* orthorhombic LiO2, (001) face, slab thickness = 5.3 Å: PET-OMat-S (machine-learned potential) surface energy 0.27 J/m²
* PdNiGaAs (Pmn21), (010) surface, 5.6 Å film: DFT (PBEsol) surface energy 1.39 J/m²
* Ba3BAsO3 (P63/mmc), F substituting for O, 16.7% F: DFT (PBE) lattice constant a 5.575 Å, lattice constant c 14.00 Å, mean distance from the doped site to its nearest neighbour 1.505 Å, change in volume per atom 0.800 %
* Al2Cd (I4/mmm), (100) face, slab thickness = 9.1 Å: DFT (PBE) theoretical band gap 0.00 eV